## monoclinic zirconia (No. 14), Sc substitutional on Zr paired with a Sc substitutional on Zr, charge -1, spin 1/2, about C1 symmetry, nucleus: Sc with 7 O at 2.06 to 2.35 Å, part of the defect, 2.19 Å from the atom with the most spin
r2SCAN on HSE06 geometries results
remark: this charge is never the stable one
integrated spin magnetization in the atom's Voronoi volume: -0.011 electrons

## hexagonal lanthanum oxide (No. 164), Al substitutional on La paired with an O vacancy defect, charge -2, spin 1, on the O site with 4 La at a mean 2.39 Å, about C1 symmetry, nucleus: La with 7 O at 2.31 to 2.75 Å, 8.73 Å from the atom with the most spin
DD-PBE0 on HSE06 geometries results
remark: the ground state is unsure; probably depends on the cell's size
integrated spin magnetization in the atom's Voronoi volume: 0.007 electrons

## wurtzite gallium nitride (No. 186), Ca substitutional on Ga paired with a F substitutional on N, charge 0, spin 1/2, about C1 symmetry, nucleus: F with 2 Ga at 1.96 to 1.98 Å and 1 Ca at 2.18 Å, part of the defect, 2.65 Å from the atom with the most spin
PBEsol on HSE06 geometries results
remark: this charge is never the stable one
integrated spin magnetization in the atom's Voronoi volume: 0.101 electrons

## silicon-I, S substitutional paired with a Se substitutional, charge +1, spin 1/2, about C3v symmetry, nucleus: Si with 3 Si at 2.33 to 2.35 Å and 1 Se at 2.41 Å, 4.77 Å from the atom with the most spin, mean of 3 alike
DD-PBE0 on HSE06 geometries results
remark: probably depends on the cell's size; sensitive to the k-mesh
integrated spin magnetization in the atom's Voronoi volume: 0.045 electrons

## beta-silicon nitride, Hf substitutional on Si paired with an O substitutional on N, charge 0, spin 1/2, on the N site with 3 Si at a mean 1.73 Å, about Cs symmetry, nucleus: Si with 1 O at 1.70 Å and 3 N at 1.70 to 1.71 Å, 3.29 Å from the atom with the most spin
r2SCAN on HSE06 geometries results
remark: this charge is never the stable one
integrated spin magnetization in the atom's Voronoi volume: 0.003 electrons

## wurtzite AlN (P63mc), Ga on Al's site next to Ti on Al's site, charge 0, spin 1/2, about C1 symmetry, nucleus: Ga with 4 N at 1.93 to 1.96 Å, part of the defect, 3.19 Å from the atom with the most spin
DD-PBE0 on HSE06 geometries results
integrated spin magnetization in the atom's Voronoi volume: 0.008 electrons

## germanium-I, Bi substitutional paired with a C substitutional, at the measured lattice, charge 0, spin 1/2, about C3v symmetry, nucleus: Ge with 3 Ge at 2.43 Å and 1 Bi at 2.72 Å, 4.47 Å from the atom with the most spin, mean of 3 alike
PBEsol on HSE06 geometries results
integrated spin magnetization in the atom's Voronoi volume: 0.059 electrons

## monoclinic hafnium oxide (No. 14), Nb substitutional on Hf paired with an Y substitutional on Hf, charge -1, spin 1/2, about C1 symmetry, nucleus: Hf with 7 O at 2.06 to 2.25 Å, 3.44 Å from the atom with the most spin
HSE06 hybrid DFT results
integrated spin magnetization in the atom's Voronoi volume: 0.004 electrons
d-orbital spin population in the atom's PAW sphere: 0.003 electrons